Computed values

amorphous Ga-Zn-O with Ga:Zn = 5:1, Ga atom (neighbours O at 1.84, 1.89 and 1.92 Å; H at 1.52 Å; nearest metal Zn at 2.87 Å; 1.52 Å from the defect) at an O vacancy holding two H (charge 0; as two H on metals; the missing O was bonded to 3 Ga; nearest metals Ga at 1.9 Å, Ga at 2.1 Å, Ga at 2.6 Å, Ga at 3.0 Å and Ga at 3.4 Å); DFT (r2SCAN) (remark: such values missed their lab check; a learned potential made the glass); quadrupole coupling C_Q of ⁷¹Ga -28.7 MHz; field-gradient asymmetry η 0.52